Simulation summary

When AlF3(ads) on Ir(111) is calculated with detailed balance with unit sticking on optB88-vdW//rev-vdW-DF2 (remark: the same calculation in rev-vdW-DF2 missed its lab check on binding energies), the desorption rate constant at 200 °C, log10(k/s⁻¹) is 3.6, the desorption rate constant at 300 °C, log10(k/s⁻¹) is 5.8 and the desorption rate constant at 400 °C, log10(k/s⁻¹) is 7.3.
When SiO on Si-terminated tetragonal WSi2(112) is calculated with detailed balance with unit sticking on RPBE//rev-vdW-DF2 (remark: the same calculation in rev-vdW-DF2 missed its lab check on binding energies), the desorption rate constant at 200 °C, log10(k/s⁻¹) is -3.9, the desorption rate constant at 300 °C, log10(k/s⁻¹) is -0.4 and the desorption rate constant at 400 °C, log10(k/s⁻¹) is 2.0.
When Ru(CH2CHCHCH2)(PhEt) adsorbed on Ru(0001) (PhEt: ethylbenzene) is calculated with detailed balance with unit sticking on r2SCAN+rVV10//rev-vdW-DF2 (remark: the same calculation in rev-vdW-DF2 missed its lab check on binding energies), the desorption rate constant at 200 °C, log10(k/s⁻¹) is -23.7, the desorption rate constant at 300 °C, log10(k/s⁻¹) is -16.3 and the desorption rate constant at 400 °C, log10(k/s⁻¹) is -11.2.
We ran detailed balance with unit sticking on rev-vdW-DF2 on Si3H8 on Co/Si-terminated CoSi(100) (remark: this method missed its lab check on binding energies; an adsorbate has partly split; some starts fell apart, so it may be short-lived) and found that its desorption rate constant at 200 °C, log10(k/s⁻¹) is -17.5, its desorption rate constant at 300 °C, log10(k/s⁻¹) is -11.1 and its desorption rate constant at 400 °C, log10(k/s⁻¹) is -6.6.
When Mo((CH3)3CN)2Cl2 adsorbed on Mo(110) is calculated with detailed balance with unit sticking on optB88-vdW//rev-vdW-DF2 (remark: the same calculation in rev-vdW-DF2 missed its lab check on binding energies; some starts fell apart, so it may be short-lived), the desorption rate constant at 200 °C, log10(k/s⁻¹) is -39.0, the desorption rate constant at 300 °C, log10(k/s⁻¹) is -28.7 and the desorption rate constant at 400 °C, log10(k/s⁻¹) is -21.5.
We ran detailed balance with unit sticking on r2SCAN+rVV10//rev-vdW-DF2 on atomic F adsorbed on Si-terminated C49-TiSi2(021) (axes a < c < b) (remark: the same calculation in rev-vdW-DF2 missed its lab check on binding energies) and found that its desorption rate constant at 200 °C, log10(k/s⁻¹) is -39.5, its desorption rate constant at 300 °C, log10(k/s⁻¹) is -30.1 and its desorption rate constant at 400 °C, log10(k/s⁻¹) is -23.4.
We ran detailed balance with unit sticking on r2SCAN+rVV10//rev-vdW-DF2 on CH3CH(CH3)CH3 on N/Ti-terminated TiN(100) (remark: the same calculation in rev-vdW-DF2 missed its lab check on binding energies) and found that its desorption rate constant at 200 °C, log10(k/s⁻¹) is 10.4, its desorption rate constant at 300 °C, log10(k/s⁻¹) is 11.2 and its desorption rate constant at 400 °C, log10(k/s⁻¹) is 11.7.
We ran detailed balance with unit sticking on optB88-vdW//rev-vdW-DF2 on the C2H6 adsorbate on the mixed molybdenum/nitrogen termination of beta-Mo2N(001) (remark: the same calculation in rev-vdW-DF2 missed its lab check on binding energies) and found that its desorption rate constant at 200 °C, log10(k/s⁻¹) is 11.0, its desorption rate constant at 300 °C, log10(k/s⁻¹) is 11.6 and its desorption rate constant at 400 °C, log10(k/s⁻¹) is 11.9.
We ran detailed balance with unit sticking on r2SCAN+rVV10//rev-vdW-DF2 on Hacac adsorbed on Al/Sc-terminated Al3Sc(111) (Hacac: acetylacetone (enol)) (remark: the same calculation in rev-vdW-DF2 missed its lab check on binding energies) and found that its desorption rate constant at 200 °C, log10(k/s⁻¹) is 0.0, its desorption rate constant at 300 °C, log10(k/s⁻¹) is 3.2 and its desorption rate constant at 400 °C, log10(k/s⁻¹) is 5.4.
When MoI3 on Si-terminated tetragonal MoSi2(112) is calculated with detailed balance with unit sticking on rev-vdW-DF2 (remark: this method missed its lab check on binding energies), the desorption rate constant at 200 °C, log10(k/s⁻¹) is -39.8, the desorption rate constant at 300 °C, log10(k/s⁻¹) is -29.6 and the desorption rate constant at 400 °C, log10(k/s⁻¹) is -22.5.
We ran detailed balance with unit sticking on rev-vdW-DF2 on cyclo[C(CH2CH3)CH2CH2CH2CH] adsorbed on Ni/Si-terminated NiSi(111) (remark: this method missed its lab check on binding energies) and found that its desorption rate constant at 200 °C, log10(k/s⁻¹) is 1.9, its desorption rate constant at 300 °C, log10(k/s⁻¹) is 4.8 and its desorption rate constant at 400 °C, log10(k/s⁻¹) is 6.9.
We ran detailed balance with unit sticking on optB88-vdW//rev-vdW-DF2 on CH4 adsorbed on the (111) facet of NiSi2 with Si as the terminating layer (remark: the same calculation in rev-vdW-DF2 missed its lab check on binding energies) and found that its desorption rate constant at 200 °C, log10(k/s⁻¹) is 10.9, its desorption rate constant at 300 °C, log10(k/s⁻¹) is 11.0 and its desorption rate constant at 400 °C, log10(k/s⁻¹) is 11.0.